Computed values

1. TiVC2 (10-10) surface (space group #166), 3.5 Å film: GGA-PBE mean NN distance 1.982 Å, vertical distance between the film's topmost and bottommost nuclei 2.262 Å, smallest interatomic separation 1.936 Å
2. NbTa2O6 (10-10) surface (space group #164), 9.4 Å film: GGA-PBE mean NN distance 1.995 Å, vertical distance between the film's topmost and bottommost nuclei 8.741 Å, smallest interatomic separation 1.887 Å